r²SCAN+U+rVV10 gives MoF5 [C2/m] a bulk modulus of 18 GPa.
r²SCAN predicts that Rh6Mg5Si [Cmmm] has an interband ε2 (0.5 eV) of 61, an interband ε2 (0.75 eV) of 34, an interband ε2 (1 eV) of 20, an interband ε2 (1.25 eV) of 14, an interband ε2 (1.5 eV) of 12 and an interband ε2 (2 eV) of 15.
r²SCAN+rVV10 gives C10H14Cl6S2Sb2 [P21/c] a quadrupole coupling size (S) of 32.2 MHz and a highest NQR line (S) of 17.7 MHz.
r²SCAN+rVV10 gives C20H18OS [P21] a volume of 9.1 Å³ per atom.
r²SCAN gives ZnPt4La [Cmmm] a states at Fermi level with spin-orbit coupling of 0.46 per eV per atom and a cohesive energy with spin-orbit coupling of 5.20 eV/atom.
r²SCAN+rVV10 gives SnCa3Te4 [Cmmm] a shear modulus of 26.2 GPa, a Young's modulus of 65.3 GPa, a Poisson ratio of 0.24, a density of 4.83 g/cm³, a hydrostatic bulk modulus of 42.7 GPa and a universal anisotropy index of 1.1.
r²SCAN+rVV10 gives K2AuBi [Cmcm] a formation energy of -0.49 eV per atom.
r²SCAN predicts that Ce3Cm5N8 [R-3m] has a formation energy of -1.62 eV per atom.
r²SCAN gives NiPt5Sb [P4/mmm] a formation energy of -0.18 eV per atom.
r²SCAN gives Sn4MoTi [I4/mcm] a states at Fermi level with spin-orbit coupling of 0.33 per eV per atom.
r²SCAN gives Pd2AgO3 [P-3m1] an electron mass (in the ab plane) of 0.56 m_e and an electron mass (along c) of 1.2 m_e.
r²SCAN+U predicts that PuAg3I2Cl6 [C2/m] has a states at the Fermi level of 0.50 per eV per atom.
r²SCAN predicts that TiSc5P6 [C2/m] has a states at the Fermi level of 0.20 per eV per atom.
r²SCAN+rVV10 predicts that Sc6Sn2BiTe3 [C2/m] has an interband ε2 (3 eV) of 10 and an interband ε2 (5 eV) of 8.1.
r²SCAN+rVV10 predicts that C4H14MnN8O6 [P-1] has a mean electron effective mass of 5.90 electron masses.
r²SCAN gives Rb2Cd2S3O12 [P213] an electrons per atom (filled shells, Rb 4p) of 6.0, a band centre from the valence band top (filled shells, Rb 4p) of -8.33 eV, an electrons per atom (filled shells, Cd 4d) of 10, a band centre from the valence band top (filled shells, Cd 4d) of -5.79 eV, an electrons per atom (filled shells, S 3p) of 1.2 and a band centre from the valence band top (filled shells, S 3p) of -5.85 eV.